Compound & Theory & Nearest surface N distance from adsorbate Ti [angstrom] & Shortest Ti-Ti bond length at the adsorbate/surface interface [angstrom] & Nearest surface Ti distance from adsorbate N [angstrom] & Longest Ti–C bond in the adsorbed species [angstrom] & Ti-N bond length of the adsorbed species [angstrom] & Longest C–N bond in the adsorbed species [angstrom] \\
\hline
Ti(CH3NCH2)(N(CH3)2) adsorbed on N/Ti-terminated TiN(100) & rev-vdW-DF2 & 1.94 & 2.88 & 2.18 & 2.56 & 2.04 & 1.46 \\